Simulation summary

Task: estimate the DFT-LDA result for Fe2P-type Pt2Ge (compare: structure).
Answer: volume V calculated within the local density approximation (LDA) 14.92 Å³ per atom and E_f (LDA) -0.368 eV atom⁻¹

Q: What does DFT-LDA give for Sc5Ta2N5 (I4/mmm, #139) (compare: mixture)?
A: The volume V calculated within the local density approximation (LDA) is 12.20 Å³ per atom and the E_f (LDA) is -1.842 eV atom⁻¹.

Q: What does DFT-LDA give for BiMg16Si7O31F (R3m, #160) (compare: mixture)?
A: The volume V calculated within the local density approximation (LDA) is 9.52 Å³ per atom and the E_f (LDA) is -3.044 eV atom⁻¹.

Q: What does DFT-LDA give for V4C3S2 (P-3m1, #164) (compare: mixture)?
A: The volume V calculated within the local density approximation (LDA) is 10.95 Å³ per atom and the E_f (LDA) is -0.715 eV atom⁻¹.